DFT results

compound; space group; method; result
Bi2FeGaO6; Cm; r2SCAN+U; "average QTAIM atomic volume of Bi 18.9 Å^3; average QTAIM atomic volume of Fe 8.5 Å^3; average QTAIM atomic volume of Ga 8.0 Å^3; average QTAIM atomic volume of O 13.2 Å^3"
PdGa6; Cmcm; r2SCAN meta-GGA; "average QTAIM atomic volume of Pd 19.3 Å^3; average QTAIM atomic volume of Ga 17.3 Å^3"
LiAcPuTe3; P21/m; r2SCAN+rVV10; "average QTAIM atomic volume of Li 3.8 Å^3; average QTAIM atomic volume of Ac 27.9 Å^3; average QTAIM atomic volume of Pu 24.4 Å^3; average QTAIM atomic volume of Te 46.8 Å^3"
Ti2VO2(PO4)2; P21/c; r2SCAN+U; "average QTAIM atomic volume of Ti 7.1 Å^3; average QTAIM atomic volume of V 9.9 Å^3; average QTAIM atomic volume of P 2.7 Å^3; average QTAIM atomic volume of O 14.6 Å^3"
CaPdAl5; P4/mmm; r2SCAN meta-GGA; "average QTAIM atomic volume of Ca 12.5 Å^3; average QTAIM atomic volume of Pd 35.0 Å^3; average QTAIM atomic volume of Al 16.2 Å^3"
ZrCoPdAl; F-43m; r2SCAN meta-GGA; "average QTAIM atomic volume of Zr 13.1 Å^3; average QTAIM atomic volume of Co 16.7 Å^3; average QTAIM atomic volume of Pd 22.2 Å^3; average QTAIM atomic volume of Al 10.3 Å^3"
LaFeIn5; P4/mmm; r2SCAN meta-GGA; "average QTAIM atomic volume of La 23.2 Å^3; average QTAIM atomic volume of Fe 16.1 Å^3; average QTAIM atomic volume of In 26.3 Å^3"
La2Ni3AuSb4; P-4m2; r2SCAN meta-GGA; "average QTAIM atomic volume of La 22.6 Å^3; average QTAIM atomic volume of Ni 15.6 Å^3; average QTAIM atomic volume of Au 23.0 Å^3; average QTAIM atomic volume of Sb 24.6 Å^3"
LaY2ScSe4; P2/m; r2SCAN meta-GGA; "average QTAIM atomic volume of La 22.3 Å^3; average QTAIM atomic volume of Y 16.3 Å^3; average QTAIM atomic volume of Sc 12.9 Å^3; average QTAIM atomic volume of Se 31.6 Å^3"
tau-Zr(HPO4)2; -; r2SCAN meta-GGA; "average QTAIM atomic volume of Zr 9.9 Å^3; average QTAIM atomic volume of H 2.2 Å^3; average QTAIM atomic volume of P 2.8 Å^3; average QTAIM atomic volume of O 17.7 Å^3"
YNi2Tl; Pmma; r2SCAN meta-GGA; "average QTAIM atomic volume of Y 15.9 Å^3; average QTAIM atomic volume of Ni 14.1 Å^3; average QTAIM atomic volume of Tl 27.8 Å^3"
Cu6AgSn; P-6m2; r2SCAN meta-GGA; "average QTAIM atomic volume of Cu 12.3 Å^3; average QTAIM atomic volume of Ag 16.2 Å^3; average QTAIM atomic volume of Sn 17.6 Å^3"